| Crystal | Space group | System | Method | Remark | Maximum local spin moment [Bohr magnetons] |
|---|---|---|---|---|---|
| LiSrHTa2O7 | Ama2 | Ru substituting for Ta (6-fold site), 12.5% Ru | r²SCAN | doubtful: two programs disagree under PBEsol | 1.689 |